Task: estimate the PBEsol result for Ni3AuSn2 (P63/mmc) (+0.75% (0001) biaxial strain).
Answer: mean atomic volume 16 Å³ per atom

Q: What does PBEsol give for CaMgNiGa2 (P4/mmm) (at 3 GPa)?
A: The density of electronic states g(E) within roughly 0.2 eV on either side of the Fermi level is 0.490 states/eV per atom.

Q: What does r2SCAN+rVV10 give for ilmenite-type manganese metagermanate (-1.5% biaxial (0001) strain at constant perpendicular cell length)?
A: The net spin moment is 0.0 μ_B/atom.

Q: What does PBEsol give for CdHg3S4 (P-43m) (+1.5% (110) biaxial strain)?
A: The energy difference ΔE with respect to the unstrained lattice is 2.842 meV atom⁻¹ and the mean in-plane stress σ_∥ (positive = tensile) is 1.272 GPa.

Task: estimate the rev-vdW-DF2 result for CrSb2Se6 (R3).
Answer: density of electronic states g(E) within roughly 0.2 eV on either side of the Fermi level 0.382 states/eV per atom, electron spin polarization in an energy window around E_F 1.68 % and highest spin moment of any atom 2.447 μB

Q: What does SCAN+rVV10 give for TlCrO2Cl2 (Pmm2) (in the ferromagnetic phase)?
A: The calculated E_gap is 1.3 eV.

Task: estimate the HSE06 result for Hf2MoSnTe6S2 (P2/m).
Answer: net spin moment 0.2 μ_B/atom

Task: estimate the DD-r2SCANH result for BaSrZr3O8 (Cm).
Answer: calculated E_g (direct) 7.121 eV